Computed values

Cmcm YGe(001) on P4mm BaTiO3(110), fit 4; r2SCAN+rVV10 (remark: this method failed a lab check: work of separation); work of separation (WoS) 1.64 J/m2
tetragonal CdSiAs2 (110) covered by rhombohedral InSe (0001); r2SCAN+rVV10; work of separation (WoS) 0.212 J/m2; closest atomic contact across the interface 3.45 Å; interface dipole barrier -0.0127 eV
hexagonal WC (11-20) covered by cubic Laves phase YPt2 (110); r2SCAN+rVV10; work of separation (WoS) 3.77 J/m2; closest atomic contact across the interface 2.02 Å; work function difference (YPt2 minus WC) -0.425 eV
zinc-blende BeTe (110) covered by cubic YB6 (111); r2SCAN+rVV10; closest atomic contact across the interface 2.02 Å; interface dipole barrier -0.197 eV